Simulation summary

compound; space group; system; functional; remark; result
4H-SiC; -; vanadium substitutional on Si, 4H polytype, quasi-cubic (k) Si site, charge -1, 2 unpaired electrons, no free-carrier scattering, 1e20 defects/cm³; PBEsol (partly with r2SCAN force constants) + T-matrix and Boltzmann transport; "the same calculation in r2SCAN missed its lab check on dopants that give free carriers; leaves out scattering by the defect's spin or reorientation; from a small supercell, whose images affect the defect strongly; sensitive to a small gap between the defect's levels"; "mean phonon-defect scattering rate τ⁻¹ at 2 THz from the mass perturbation VM alone 0.059 ns⁻¹; mean phonon-defect scattering rate τ⁻¹ at 3 THz from the mass perturbation VM alone 0.34 ns⁻¹; mean phonon-defect scattering rate τ⁻¹ at 4 THz from the mass perturbation VM alone 1.3 ns⁻¹; mean phonon-defect scattering rate τ⁻¹ at 6 THz from the mass perturbation VM alone 15 ns⁻¹; mean phonon-defect scattering rate τ⁻¹ at 8 THz from the mass perturbation VM alone 70 ns⁻¹; mean phonon-defect scattering rate τ⁻¹ at 12 THz from the mass perturbation VM alone 34 ns⁻¹"
AlN; -; Pb substitutional on Al (Pb_Al), charge -1, no free-carrier scattering, 1e20 defects/cm³; PBEsol (partly with r2SCAN force constants) + T-matrix and Boltzmann transport; the same calculation in r2SCAN missed its lab check on dopants that give free carriers; "mean phonon-defect scattering rate τ⁻¹ at 2 THz from the mass perturbation VM alone 14 ns⁻¹; mean phonon-defect scattering rate τ⁻¹ at 3 THz from the mass perturbation VM alone 370 ns⁻¹; mean phonon-defect scattering rate τ⁻¹ at 4 THz from the mass perturbation VM alone 330 ns⁻¹; mean phonon-defect scattering rate τ⁻¹ at 6 THz from the mass perturbation VM alone 68 ns⁻¹; mean phonon-defect scattering rate τ⁻¹ at 8 THz from the mass perturbation VM alone 65 ns⁻¹; mean phonon-defect scattering rate τ⁻¹ at 12 THz from the mass perturbation VM alone 74 ns⁻¹"
monoclinic Ga2O3; -; In substitutional on Ga (In_Ga), octahedral Ga site, neutral, 1e20 defects/cm³; PBEsol (partly with r2SCAN force constants) + T-matrix and Boltzmann transport; "the same calculation in r2SCAN missed its lab check; the longest shear waves are probably too slow"; mean phonon-defect scattering rate τ⁻¹ at 1 THz from the mass perturbation VM alone 0.042 ns⁻¹
beta-Si3N4; P6_3/m, #176; As substitutional on Si (As_Si), charge +1, no free-carrier scattering, 1e20 defects/cm³; r2SCAN + T-matrix and Boltzmann transport; "this method missed its lab check on dopants that give free carriers; this method makes the pure crystal's conductivity far too high"; "mean phonon-defect scattering rate τ⁻¹ at 2 THz from the mass perturbation VM alone 0.41 ns⁻¹; mean phonon-defect scattering rate τ⁻¹ at 3 THz from the mass perturbation VM alone 3.3 ns⁻¹; mean phonon-defect scattering rate τ⁻¹ at 4 THz from the mass perturbation VM alone 10 ns⁻¹; mean phonon-defect scattering rate τ⁻¹ at 6 THz from the mass perturbation VM alone 95 ns⁻¹; mean phonon-defect scattering rate τ⁻¹ at 8 THz from the mass perturbation VM alone 79 ns⁻¹; mean phonon-defect scattering rate τ⁻¹ at 12 THz from the mass perturbation VM alone 52 ns⁻¹"
cubic BAs; F-43m, #216; N substitutional on As (N_As), neutral, 1e20 defects/cm³; HSE06 (partly with r2SCAN force constants) + T-matrix and Boltzmann transport; the same calculation in r2SCAN missed its lab check; "mean phonon-defect scattering rate τ⁻¹ at 1.5 THz from the mass perturbation VM alone 0.13 ns⁻¹; mean phonon-defect scattering rate τ⁻¹ at 2 THz from the mass perturbation VM alone 0.40 ns⁻¹; mean phonon-defect scattering rate τ⁻¹ at 3 THz from the mass perturbation VM alone 1.9 ns⁻¹; mean phonon-defect scattering rate τ⁻¹ at 4 THz from the mass perturbation VM alone 6.4 ns⁻¹; mean phonon-defect scattering rate τ⁻¹ at 6 THz from the mass perturbation VM alone 36 ns⁻¹; mean phonon-defect scattering rate τ⁻¹ at 8 THz from the mass perturbation VM alone 65 ns⁻¹"
alpha-Al2O3; R-3c, #167; P substitutional on Al (P_Al), neutral, 1e20 defects/cm³; r2SCAN + T-matrix and Boltzmann transport; this method missed its lab check; "mean phonon-defect scattering rate τ⁻¹ at 2 THz from the mass perturbation VM alone 0.0016 ns⁻¹; mean phonon-defect scattering rate τ⁻¹ at 3 THz from the mass perturbation VM alone 0.0088 ns⁻¹; mean phonon-defect scattering rate τ⁻¹ at 4 THz from the mass perturbation VM alone 0.032 ns⁻¹; mean phonon-defect scattering rate τ⁻¹ at 6 THz from the mass perturbation VM alone 0.28 ns⁻¹; mean phonon-defect scattering rate τ⁻¹ at 8 THz from the mass perturbation VM alone 1.7 ns⁻¹; mean phonon-defect scattering rate τ⁻¹ at 12 THz from the mass perturbation VM alone 2.3 ns⁻¹"
ZnInGaO4; R3m, #160; Ta substitutional on Zn (Ta_Zn), ordered model, charge +3, no free-carrier scattering, 1e20 defects/cm³; HSE06 (partly with r2SCAN force constants) + T-matrix and Boltzmann transport; "the same calculation in r2SCAN missed its lab check on dopants that give free carriers; the real, disordered material conducts heat much less well"; "mean phonon-defect scattering rate τ⁻¹ at 0.5 THz from the mass perturbation VM alone 0.016 ns⁻¹; mean phonon-defect scattering rate τ⁻¹ at 1 THz from the mass perturbation VM alone 0.32 ns⁻¹; mean phonon-defect scattering rate τ⁻¹ at 1.5 THz from the mass perturbation VM alone 2.7 ns⁻¹; mean phonon-defect scattering rate τ⁻¹ at 2 THz from the mass perturbation VM alone 26 ns⁻¹; mean phonon-defect scattering rate τ⁻¹ at 3 THz from the mass perturbation VM alone 40 ns⁻¹; mean phonon-defect scattering rate τ⁻¹ at 4 THz from the mass perturbation VM alone 47 ns⁻¹"
Si; -; substitutional Pd dopant (Pd_Si), neutral, 1e20 defects/cm³; r2SCAN + T-matrix and Boltzmann transport; "this method missed its lab check; rough, as its electronic state depends on the k-points; rough, as an atom is too loosely held to be harmonic"; "mean phonon-defect scattering rate τ⁻¹ at 1 THz from the mass perturbation VM alone 0.24 ns⁻¹; mean phonon-defect scattering rate τ⁻¹ at 1.5 THz from the mass perturbation VM alone 1.6 ns⁻¹; mean phonon-defect scattering rate τ⁻¹ at 2 THz from the mass perturbation VM alone 8.0 ns⁻¹; mean phonon-defect scattering rate τ⁻¹ at 3 THz from the mass perturbation VM alone 230 ns⁻¹; mean phonon-defect scattering rate τ⁻¹ at 4 THz from the mass perturbation VM alone 93 ns⁻¹; mean phonon-defect scattering rate τ⁻¹ at 6 THz from the mass perturbation VM alone 57 ns⁻¹"
zinc-blende GeSi; F-43m; Au on Ge's site, ordered model, charge -1, no free-carrier scattering, 1e20 defects/cm³; HSE06 (partly with r2SCAN force constants) + T-matrix and Boltzmann transport; "the same calculation in r2SCAN missed its lab check on dopants that give free carriers; rough, as its electronic state depends on the k-points; the real, disordered material conducts heat much less well; the force constants are rough"; "mean phonon-defect scattering rate τ⁻¹ at 0.5 THz from the mass perturbation VM alone 0.029 ns⁻¹; mean phonon-defect scattering rate τ⁻¹ at 1 THz from the mass perturbation VM alone 0.63 ns⁻¹; mean phonon-defect scattering rate τ⁻¹ at 1.5 THz from the mass perturbation VM alone 6.0 ns⁻¹; mean phonon-defect scattering rate τ⁻¹ at 2 THz from the mass perturbation VM alone 79 ns⁻¹; mean phonon-defect scattering rate τ⁻¹ at 3 THz from the mass perturbation VM alone 56 ns⁻¹; mean phonon-defect scattering rate τ⁻¹ at 4 THz from the mass perturbation VM alone 38 ns⁻¹"
cubic BP; -; Y substitutional on B (Y_B), neutral, Y relaxed off the site, 1e20 defects/cm³; HSE06 (partly with r2SCAN force constants) + T-matrix and Boltzmann transport; "the same calculation in r2SCAN missed its lab check; from a small supercell, whose images affect the defect strongly"; "mean phonon-defect scattering rate τ⁻¹ at 1.5 THz from the mass perturbation VM alone 0.24 ns⁻¹; mean phonon-defect scattering rate τ⁻¹ at 2 THz from the mass perturbation VM alone 0.89 ns⁻¹; mean phonon-defect scattering rate τ⁻¹ at 3 THz from the mass perturbation VM alone 7.1 ns⁻¹; mean phonon-defect scattering rate τ⁻¹ at 4 THz from the mass perturbation VM alone 55 ns⁻¹; mean phonon-defect scattering rate τ⁻¹ at 6 THz from the mass perturbation VM alone 210 ns⁻¹; mean phonon-defect scattering rate τ⁻¹ at 8 THz from the mass perturbation VM alone 82 ns⁻¹"
zinc-blende GaP; F-43m; Sb on P's site, neutral, 1e20 defects/cm³; PBEsol (partly with r2SCAN force constants) + T-matrix and Boltzmann transport; the same calculation in r2SCAN missed its lab check; "mean phonon-defect scattering rate τ⁻¹ at 0.5 THz from the mass perturbation VM alone 0.019 ns⁻¹; mean phonon-defect scattering rate τ⁻¹ at 1 THz from the mass perturbation VM alone 0.41 ns⁻¹; mean phonon-defect scattering rate τ⁻¹ at 1.5 THz from the mass perturbation VM alone 3.6 ns⁻¹; mean phonon-defect scattering rate τ⁻¹ at 2 THz from the mass perturbation VM alone 34 ns⁻¹; mean phonon-defect scattering rate τ⁻¹ at 3 THz from the mass perturbation VM alone 22 ns⁻¹"
MgO; -; Li substitutional on Mg (Li_Mg), charge -1, no free-carrier scattering, 1e20 defects/cm³; HSE06 (partly with r2SCAN force constants) + T-matrix and Boltzmann transport; the same calculation in r2SCAN missed its lab check on dopants that give free carriers; "mean phonon-defect scattering rate τ⁻¹ at 2 THz from the mass perturbation VM alone 0.044 ns⁻¹; mean phonon-defect scattering rate τ⁻¹ at 3 THz from the mass perturbation VM alone 0.22 ns⁻¹; mean phonon-defect scattering rate τ⁻¹ at 4 THz from the mass perturbation VM alone 0.67 ns⁻¹; mean phonon-defect scattering rate τ⁻¹ at 6 THz from the mass perturbation VM alone 3.2 ns⁻¹; mean phonon-defect scattering rate τ⁻¹ at 8 THz from the mass perturbation VM alone 11 ns⁻¹; mean phonon-defect scattering rate τ⁻¹ at 12 THz from the mass perturbation VM alone 18 ns⁻¹"